[r²SCAN] F1 Ru1 S1 (#156): density of electronic states g(E) within roughly 0.2 eV on either side of the Fermi level = 0.474 states/eV per atom, average vF = 1.449 10⁵ m/s, spin polarization P close to the Fermi level = -48.29 %, max. atomic spin moment ms = 0.564 Bohr magnetons
[PBEsol+SOC] NiPtGe (F-43m), on the lattice of PdPtGe: density of electronic states g(E) within roughly 0.2 eV on either side of the Fermi level = 0.656 states/eV per atom, max. atomic spin moment ms = 0.001 Bohr magnetons
[TM] Pd₄Si (palladium silicide) (#65): density of electronic states g(E) within roughly 0.2 eV on either side of the Fermi level = 0.425 states/eV per atom
[HSE06] TaW₂MoP₄ (tantalum tungsten molybdenum phosphide) (#156): density of electronic states g(E) within roughly 0.2 eV on either side of the Fermi level = 0.308 states/eV per atom
[HISS] NbPt intermetallic (#123), on the lattice of NbRh: density of electronic states g(E) within roughly 0.2 eV on either side of the Fermi level = 0.504 states/eV per atom, average vF = 7.392 10⁵ m/s
[SCAN] Ga2AlN2As (P3m1): density of electronic states g(E) within roughly 0.2 eV on either side of the Fermi level = 0.134 states/eV per atom
[revTPSS] SrCaPt₃Zn intermetallic (#160), at 20 GPa: density of electronic states g(E) within roughly 0.2 eV on either side of the Fermi level = 0.249 states/eV per atom
[optPBE-vdW] BaCuGaGe₂ (barium copper gallium germanide) (#119), on the lattice of BaAgGaGe2: density of electronic states g(E) within roughly 0.2 eV on either side of the Fermi level = 0.349 states/eV per atom
[r²SCAN] PdAl₂ intermetallic (#225): density of electronic states g(E) within roughly 0.2 eV on either side of the Fermi level = 0.367 states/eV per atom, average vF = 11.09 10⁵ m/s
[LDA] TaPt2S3Se3 (P3m1), -1.6% uniaxial strain along [1-100]: density of electronic states g(E) within roughly 0.2 eV on either side of the Fermi level = 0.253 states/eV per atom
[LDA] NiAuSn₂ intermetallic (#164): density of electronic states g(E) within roughly 0.2 eV on either side of the Fermi level = 0.421 states/eV per atom, average vF = 7.749 10⁵ m/s
[r²SCAN+SOC] molybdenum (Mo) (#72): density of electronic states g(E) within roughly 0.2 eV on either side of the Fermi level = 1.015 states/eV per atom
[PBEsol] N1 Ni2 Si2 Sr1 (#139), +3% uniaxial strain along [100], other dimensions held: density of electronic states g(E) within roughly 0.2 eV on either side of the Fermi level = 0.340 states/eV per atom, energy relative to the unstrained structure = 6.721 meV per atom, uniaxial stress (tension positive) = 4.980 GPa
[r²SCAN+SOC] LaMgPd2Zn (I-4m2), on the lattice of SrMgPd2Zn: density of electronic states g(E) within roughly 0.2 eV on either side of the Fermi level = 0.503 states/eV per atom
[r²SCAN] AgNi₂In intermetallic (#194) (remark: doubtful: the average over energy may be far from the value at the Fermi level itself, and can even change the other way): density of electronic states g(E) within roughly 0.2 eV on either side of the Fermi level = 0.620 states/eV per atom
[r²SCAN] LaAg₃In₂ intermetallic (#65): density of electronic states g(E) within roughly 0.2 eV on either side of the Fermi level = 0.414 states/eV per atom, direction-averaged Drude plasma frequency = 5.074 eV, (ρλ)_avg over directions = 14.70 10⁻¹⁶ Ω m²
[HSE06] NbNiSi (niobium nickel silicide) (#139), on the lattice of ZrNiSi: density of electronic states g(E) within roughly 0.2 eV on either side of the Fermi level = 0.593 states/eV per atom
[r²SCAN] Ti₂NbAl₃ intermetallic (#65): density of electronic states g(E) within roughly 0.2 eV on either side of the Fermi level = 0.615 states/eV per atom
[PBEsol+SOC] HfMn3P2 (I4mm): density of electronic states g(E) within roughly 0.2 eV on either side of the Fermi level = 0.595 states/eV per atom, max. atomic spin moment ms = 3.092 Bohr magnetons, largest single-atom μ_orb (magnitude) = 0.034 Bohr magnetons
[r²SCAN] As3 In4 N1 (#38): density of electronic states g(E) within roughly 0.2 eV on either side of the Fermi level = 0.130 states/eV per atom
[PBEsol+SOC] MgAu5As (P4/mmm) (remark: doubtful): density of electronic states g(E) within roughly 0.2 eV on either side of the Fermi level = 0.322 states/eV per atom
[HSE06] CaLaPd₂As₂ (calcium lanthanum palladium arsenide) (#164), +2.4% uniaxial strain along [11-20]: density of electronic states g(E) within roughly 0.2 eV on either side of the Fermi level = 0.218 states/eV per atom, uniaxial stress (tension positive) = 2.611 GPa
[r²SCAN+rVV10] SrPd₂Al intermetallic (#59): density of electronic states g(E) within roughly 0.2 eV on either side of the Fermi level = 0.343 states/eV per atom
[r²SCAN+SOC] IrWO5 (I4mm): density of electronic states g(E) within roughly 0.2 eV on either side of the Fermi level = 0.394 states/eV per atom, max. atomic spin moment ms = 1.318 Bohr magnetons, largest single-atom μ_orb (magnitude) = 0.124 Bohr magnetons
[PBEsol] Ta₅Fe intermetallic (#123), -1.2% biaxial strain in the (100) plane: density of electronic states g(E) within roughly 0.2 eV on either side of the Fermi level = 0.835 states/eV per atom, spin polarization P close to the Fermi level = 5.03 %, max. atomic spin moment ms = 0.798 Bohr magnetons, energy relative to the unstrained structure = 3.891 meV per atom, average in-plane stress (σxx + σyy)/2 (tensile > 0) = -3.046 GPa
[SOGGA] Sc₃VRu₄ intermetallic (#123): density of electronic states g(E) within roughly 0.2 eV on either side of the Fermi level = 0.523 states/eV per atom
[PBEsol+U] GdIr₂Ga₂ intermetallic (#139), +2% uniaxial strain along [001]: density of electronic states g(E) within roughly 0.2 eV on either side of the Fermi level = 0.521 states/eV per atom, spin polarization P close to the Fermi level = -3.45 %, max. atomic spin moment ms = 6.929 Bohr magnetons
[HSE12s] BaRh₂Sn intermetallic (#166), +0.75% uniaxial strain along [0001]: density of electronic states g(E) within roughly 0.2 eV on either side of the Fermi level = 0.325 states/eV per atom, average vF = 6.557 10⁵ m/s, energy relative to the unstrained structure = 0.351 meV per atom, uniaxial stress (tension positive) = 0.505 GPa
[HSE06] PbNbO₃ (lead niobium oxide) (#221): density of electronic states g(E) within roughly 0.2 eV on either side of the Fermi level = 0.338 states/eV per atom, arithmetic mean of the Voigt and Reuss shear moduli = 27.31 GPa, isotropic Young's modulus in the Voigt–Reuss–Hill (VRH) scheme = 78.37 GPa, c11 = 348.4 GPa, c12 = 126.5 GPa, c44 = 4.61 GPa
[r²SCAN+D3(BJ)-ATM+SOC] MgHfCu₂Ga₂ intermetallic (#164): density of electronic states g(E) within roughly 0.2 eV on either side of the Fermi level = 0.253 states/eV per atom
[AM05] V₃Mo₂ intermetallic (#166): density of electronic states g(E) within roughly 0.2 eV on either side of the Fermi level = 0.866 states/eV per atom
[mBEEF] WGa intermetallic (#63): density of electronic states g(E) within roughly 0.2 eV on either side of the Fermi level = 0.649 states/eV per atom, average vF = 4.411 10⁵ m/s